Calculated properties

r2SCAN+D3(BJ)-ATM run on Br3 Cl3 Cs1 K1 Pt1 [R3m, #160], (11-20) facet, 15.0 Å thick finished: CBM depth below vacuum = 5.05 eV
PBEsol+D3(BJ) run on Cl1 Cs1 H1 K1 [P4mm, #99], neutral Cs monovacancy, relative to the pure elements, supercell of 32 atoms (remark: doubtful: it includes the strain energy of another functional's geometry) finished: ΔEf = 3.58 eV